First-principles data

| Compound | Symmetry | Functional | Magnetic moment per atom [μB per atom] |
|---|---|---|---|
| UIr2Si2 | I4/mmm | DFT (r2SCAN) | 0.00 |
| Ge₂Sb₂Se₅ | P3̄m1 | r2SCAN+D4 | 0.00 |
| BaPtAs₂ | Cmcm | r2SCAN+rVV10 | 0.00 |
| MoCoSi | Pnma | DFT (r2SCAN) | 0.30 |
| InVO₂(SeO₃)₂ | Pm | r2SCAN+rVV10 | 0.00 |
| HfCrB4 | Cmmm | DFT (r2SCAN) | 0.00 |
| scandium molybdate | Pbcn | DFT (r2SCAN) | 0.00 |
| NaCu(SO4)F | C2/c | r2SCAN+U | 0.00 |